We ran r2SCAN+rVV10 on Ba2RhZn (space group P63/mmc) and found that its electron count per formula unit in the interstitial region is 0.13. When Rb2Cu3ZnF12 (space group R-3m) is calculated with r²SCAN, the Rb 4p PDOS per atom integrated over occupied states is 6.0, the Rb 4p-band center vs. EF (occupied states) is -9.32 eV, the Cu 3d PDOS per atom integrated over occupied states is 8.8, the Cu 3d-band center vs. EF (occupied states) is -3.93 eV, the Zn 3d PDOS per atom integrated over occupied states is 9.9 and the Zn 3d-band center vs. EF (occupied states) is -4.14 eV. We ran r²SCAN on Y2MgNi4Ga3 (space group P-4m2) and found that its shear modulus is 30.2 GPa, its elastic modulus (E) is 82.9 GPa, its Poisson's ratio ν is 0.37, its D_calc is 6.52 g/cc, its B is 105 GPa and its universal anisotropy index A^U is 1.7. We ran r²SCAN on the 119Sn Mössbauer parameters of SrTiSn3 (space group P63/mmc) and found that its isomeric shift of Sn referred to CaSnO3 or SnO2 is 2.06 mm/s, its quadrupole splitting ΔEQ of Sn is -0.62 mm/s and its principal EFG component Vzz at the Sn site is 6.71 ×10²¹ V/m².